ordered AlAs₀.₂₅Sb₀.₅P₀.₂₅ (Pm), neutral As-on-P antisite defect, supercell of 32 atoms
functional: GLLB-SC
theoretical widest DOS gap near the Fermi level E_F: 1.305 eV
theoretical gap between the highest occupied and lowest unoccupied levels: 1.305 eV

ordered Sc₀.₇₅In₀.₂₅N (P4/mmm)
functional: DFT-PBE
theoretical widest DOS gap near the Fermi level E_F: 0.345 eV
theoretical gap between the highest occupied and lowest unoccupied levels: 0.345 eV

CdNa₂SiO₄ (C222₁), neutral He interstitial, supercell of 32 atoms
functional: HSE06@PBE
theoretical widest DOS gap near the Fermi level E_F: 4.166 eV
theoretical gap between the highest occupied and lowest unoccupied levels: 4.166 eV

Sn₃Cd₃Cu₂O₈ (C2)
functional: HSE06+D3(BJ)-ATM
theoretical widest DOS gap near the Fermi level E_F: 1.134 eV
theoretical gap between the highest occupied and lowest unoccupied levels: 1.134 eV

Zn₅MgO₆ (P3m1)
functional: DFT-PBE
theoretical widest DOS gap near the Fermi level E_F: 1.043 eV
theoretical gap between the highest occupied and lowest unoccupied levels: 1.043 eV

ordered In₀.₅Ga₀.₅S (R3m)
functional: DFT (LDA)
theoretical widest DOS gap near the Fermi level E_F: 0.735 eV
theoretical gap between the highest occupied and lowest unoccupied levels: 0.735 eV

ferroelectric LiTaO3 (R3c)
functional: HSE06@PBE
theoretical widest DOS gap near the Fermi level E_F: 5.655 eV
theoretical gap between the highest occupied and lowest unoccupied levels: 5.655 eV
lab value: band gap 4.7 eV

W2MoS6, sheet
functional: DFT (LDA)
theoretical widest DOS gap near the Fermi level E_F: 1.905 eV
theoretical gap between the highest occupied and lowest unoccupied levels: 1.905 eV

β-Mg₂P₂O₇ (C2/m)
functional: PBE0@PBE
theoretical widest DOS gap near the Fermi level E_F: 8.251 eV
theoretical gap between the highest occupied and lowest unoccupied levels: 8.251 eV

CaSnSiO5 (C2/c), Ge substituting for Sn, 1 in 4
functional: HSE06@PBE
theoretical widest DOS gap near the Fermi level E_F: 4.963 eV
theoretical gap between the highest occupied and lowest unoccupied levels: 4.963 eV

ZrO₂ (Ccce), Y dopant on a Zr site, +1.5% equibiaxial strain parallel to (110), Y doping level 25%
functional: DFT (LDA)
theoretical widest DOS gap near the Fermi level E_F: 4.136 eV
theoretical gap between the highest occupied and lowest unoccupied levels: 0.000 eV
lab value: undoped ZrO2 (phase not stated): band gap 5.8 eV

BiSI (Pnma), neutral vacant S site, supercell of 24 atoms
functional: DFT-PBE
theoretical widest DOS gap near the Fermi level E_F: 1.559 eV
theoretical gap between the highest occupied and lowest unoccupied levels: 1.559 eV
lab value: undoped BiSI (Pnma): optical gap 1.64 eV (optical absorption)

ordered Sn₀.₅Ge₀.₅S₀.₅Se₀.₅ (Pm), Ga dopant on a Ge site (next to 3 S), site fraction 1/8
functional: DFT-PBEsol
theoretical widest DOS gap near the Fermi level E_F: 0.411 eV
theoretical gap between the highest occupied and lowest unoccupied levels: 0.000 eV

ordered Sn₀.₇₅Ge₀.₂₅O₂ (P2/m), neutral vacant O site (site 1 of 4), supercell of 24 atoms
functional: LAK
theoretical widest DOS gap near the Fermi level E_F: 0.808 eV
theoretical gap between the highest occupied and lowest unoccupied levels: 0.808 eV

ordered Ge₀.₁Si₀.₉ (R3m)
functional: HSE06@PBE
theoretical widest DOS gap near the Fermi level E_F: 1.123 eV
theoretical gap between the highest occupied and lowest unoccupied levels: 1.123 eV

KNa5S6 (Amm2), neutral Na vacancy (site 1 of 3), 36-atom cell
functional: hybrid DFT (HSE06)
theoretical widest DOS gap near the Fermi level E_F: 1.627 eV
theoretical gap between the highest occupied and lowest unoccupied levels: 0.000 eV
total spin magnetic moment of the cell: 1 μB
largest on-site spin moment: 0.083 μB

ScZnInO4 (R3m), neutral Zn-on-In antisite, 28-atom cell
functional: DFT-PBE
remark: doubtful: a missing or small moment may come from starting with too little spin, or none
theoretical widest DOS gap near the Fermi level E_F: 2.297 eV
theoretical gap between the highest occupied and lowest unoccupied levels: 0.000 eV

Cu2ZnSiSe4 (I-4), Ga substituting for Si, 1 in 4
functional: PBEsol+D3
theoretical widest DOS gap near the Fermi level E_F: 0.599 eV
theoretical gap between the highest occupied and lowest unoccupied levels: 0.000 eV
lab value: undoped Cu2ZnSiSe4 (orthorhombic, wurtzite-derived, Pmn21): band gap 2.2 eV

SiS₂ (P2₁/c), B dopant on a Si site, site fraction 1/12
functional: B3LYP
theoretical widest DOS gap near the Fermi level E_F: 3.191 eV
theoretical gap between the highest occupied and lowest unoccupied levels: 0.906 eV
total spin magnetic moment of the cell: 1 μB
largest on-site spin moment: 0.175 μB

ordered W₀.₇₅Mo₀.₂₅O₃ (P4mm), neutral Mo-on-W antisite defect (site 1 of 3), supercell of 32 atoms
functional: HSE06@PBE
theoretical widest DOS gap near the Fermi level E_F: 1.797 eV
theoretical gap between the highest occupied and lowest unoccupied levels: 1.797 eV

MgBaLi₂P₂O₈ (P3̄), As dopant on a P site, site fraction 1/6
functional: HSE06@PBE
theoretical widest DOS gap near the Fermi level E_F: 6.935 eV
theoretical gap between the highest occupied and lowest unoccupied levels: 6.935 eV

Zr₃Ge₃N₈ (R3̄m)
functional: HSE06@PBE
theoretical widest DOS gap near the Fermi level E_F: 2.404 eV
theoretical gap between the highest occupied and lowest unoccupied levels: 2.404 eV

ordered MoS₀.₅Se₁.₅ (P3m1)
functional: DFT (LDA)
theoretical widest DOS gap near the Fermi level E_F: 0.736 eV
theoretical gap between the highest occupied and lowest unoccupied levels: 0.736 eV

BeLiAs (P4/nmm)
functional: HSEsol
theoretical widest DOS gap near the Fermi level E_F: 1.642 eV
theoretical gap between the highest occupied and lowest unoccupied levels: 1.642 eV